Simulation summary

Crystal, Symmetry, Case, Theory, Remark, Electron effective mass [m_0]
ordered Ga0.8Al0.2P, "R3m, No. 160", biaxially strained by +0.8% in the (0001) plane, DFT-r2SCAN, -, 0.35
CF3I, Cmce, -, HSE06+D3(BJ), -, 8.26
C4O2Se4, P21/c, +0.75% biaxial strain in the (010) plane, HSE06+D3, -, 2.34
MgLiCuSnSTe3, P1, -, LMBJ, doubtful, 0.45
BeZn3Se4, "P-43m, No. 215", [001] axis strained uniaxially by -1.5%, GLLB-SC, -, 0.16
C5H3I2N, "Fmm2, No. 42", under 2 GPa, HSE06+D3, -, 0.73
ZnSiPBi, "Cc, No. 9", -, DFT-r2SCAN, -, 0.38
C10H8BrN3O2, "P21/m, No. 11", -, HSE06+D3(BJ), doubtful, 8.10
double perovskite LiLa2TaO6, -, -, DFT-PBEsol, -, 2.16
BaScGeF, "P4/nmm, No. 129", -, SCAN, -, 2.34
beryllium telluride, "P-3m1, No. 164", -, LMBJ, doubtful, 0.39
CuBiO2, "P63/mmc, No. 194", -, DFT-PBEsol, -, 0.39
C5H12Cl2N4OZn, "P-1, No. 2", under 1.5 GPa, HSE06+D3(BJ), -, 2.75
antimony pentachloride, "P63/mmc, No. 194", under 1.5 GPa, vdW-DF-cx, -, 0.39
C2H8NO2P, "P21/c, No. 14", -, rVV10, -, 0.83
C3H9ClSi, "P21/m, No. 11", "+3% (100) biaxial strain, out-of-plane dimension fixed", SG4, -, 0.57